| Formula | Symmetry | Case | Theory | Remark | Result |
|---|---|---|---|---|---|
| Hf2NbWO8 | P1 | - | DFT (PBE) | doubtful: the average over energy may be far from the value at the Fermi level itself, and can even change the other way | density of states within about 0.4 eV of the Fermi level 0.374 states/eV per atom |
| orthorhombic B₁₂Cr₂Mo | Immm | - | DFT (PBEsol) | - | density of states within about 0.4 eV of the Fermi level 0.130 states/eV per atom; energy of mixing from CrB4 and MoB4 in the Immm structure 21.13 meV/atom |
| monoclinic ordered Si₁.₅Ge₀.₅C | P2₁ | Ge-site P, sublattice concentration 1/4 | DFT (PBEsol) | - | density of states within about 0.4 eV of the Fermi level 0.185 states/eV per atom |
| hexagonal Bi₂CCa₃Ti | P6̄m2 | - | DFT (PBEsol) | - | density of states within about 0.4 eV of the Fermi level 0.711 states/eV per atom |
| AlB2-type B₂Y | - | - | DFT (PBE) | - | density of states within about 0.4 eV of the Fermi level 0.330 states/eV per atom |
| Ir4ZnAlB4 | C2/m | - | PW91 | - | density of states within about 0.4 eV of the Fermi level 0.229 states/eV per atom |
| monoclinic Se₄SnZr | C2/m | neutral missing Zr atom, 36-atom supercell | r2SCAN+rVV10 | - | density of states within about 0.4 eV of the Fermi level 0.403 states/eV per atom |
| tetragonal Cu₂Si₂Th | I4/mmm | neutral Cu-on-Si antisite defect, 25-atom supercell | r2SCAN+D3(BJ) | - | density of states within about 0.4 eV of the Fermi level 0.267 states/eV per atom |